Calculations on a C–La defect pair (C_O–La_Hf) in monoclinic HfO2 (No. 14) (most stable geometry for each charge state) with HSE (remark: the supercell may bias an open shell's anisotropy; not checked against measurements) yield a (0/-1) charge transition level above the VBM at -1.5% hydrostatic volume change of 3.234 eV, a (0/-1) charge transition level above the VBM at +1.5% hydrostatic volume change of 3.278 eV, a defect level E(0/-1) − Ev, (001) biaxial strain of +2% of 3.191 eV, an ε(0/-1) − E_VBM under [100] uniaxial stress at -1% strain of 3.253 eV and an ε(0/-1) − E_VBM under [100] uniaxial stress at +1% strain of 3.246 eV.
With HSE, we obtain for a C–Ga defect pair (C_Al–Ga_Al) in alpha-Al2O3 (No. 167) (most stable geometry for each charge state) (remark: the supercell may bias an open shell's anisotropy; not checked against measurements) a (+3/+2) charge transition level above the VBM at -1.5% hydrostatic volume change of 0.202 eV, a (+3/+2) charge transition level above the VBM at +1.5% hydrostatic volume change of 0.313 eV, a defect level E(+3/+2) − Ev, (001) biaxial strain of -2% of 0.062 eV, a defect level E(+3/+2) − Ev, (001) biaxial strain of +2% of 0.261 eV, a Fermi level above EV at which the stable charge state changes between +3 and +2, for the lowest-energy defect orientation at -1% strain under uniaxial stress along [100] of 0.222 eV and a Fermi level above EV at which the stable charge state changes between +3 and +2, for the lowest-energy defect orientation at +1% strain under uniaxial stress along [100] of 0.246 eV.